Calculated properties

a-Si$_3$N$_4$ surface at coverages of 4.3 nm⁻² for NH$_2$ and 4.3 nm⁻² for NH, surface N atom (bonded to 2 H and Si, and to Zr of the adsorbate; 0.1 Å above the adsorbate-free surface's top heavy atom) beside intact adsorbed ZrCl4, θ = 0.86 nm⁻² by PBEsol ΔSCF on r2SCAN+rVV10 geometries (remark: its lab check passed, but had no case like this; one small patch, and a learned potential made the glass; the surface is metastable, as it has a lower form) → N 1s XPS peak position on a binding-energy scale zeroed at the adsorbate-free surface's vacuum level and calibrated with one measured line 403.29 eV, N 1s binding energy shift relative to the substrate peak 2.13 eV
Ru(0001) surface with a monolayer of hydrogen adsorbed at fcc hollow sites, N atom (bonded to O, and to 3 Ru of the surface) of intact adsorbed NO, θ = 0.99 nm⁻² by RPBE ΔSCF on r2SCAN+rVV10 geometries (remark: a bond of the surface opens) → BE(N 1s) relative to the Fermi edge with single-line experimental calibration 399.93 eV